Calculated properties

At the LAK on r2SCAN geometries level, an O atom (bonded to 1 In, 1 Ga and 2 Zn; 2.95 Å from the defect) at interstitial H (charge -1; as a hydroxyl; nearest metals Zn at 2.3 Å, Zn at 2.4 Å, Zn at 2.5 Å, In at 2.5 Å and Zn at 2.7 Å) in amorphous In-Ga-Zn oxide (In:Ga:Zn = 2:1:3) (remark: such values missed their lab check; a learned potential made the glass; it may ionize in a larger cell; metals trap two of the electrons, and in HSE06 such forms are almost never as stable as charge +1; includes a lasting rearrangement of the glass) shows a ¹⁷O NMR quadrupolar coupling parameter C_Q of -1.81 MHz.

According to r²SCAN, an O atom (neighbours In at 2.07 Å (which has 6 O), In at 2.08 Å (5 O), In at 2.19 Å (3 O); 3.32 Å from the defect) at an O vacancy holding one H (charge -1; as H on metal; the missing O was bonded to 3 In; nearest metals In at 1.4 Å, In at 2.1 Å, In at 2.3 Å, Zn at 2.9 Å and Zn at 3.3 Å) in amorphous In-Ga-Zn oxide (In:Ga:Zn = 4:2:3) (remark: such values missed their lab check; a learned potential made the glass; it may ionize in a larger cell; metals trap two of the electrons, and in HSE06 such forms are almost never as stable as charge +1; the sign means little, as η is near 1) has a ¹⁷O NMR quadrupolar coupling parameter C_Q of 4.41 MHz and a quadrupolar asymmetry parameter η<sub>Q</sub> of 0.98.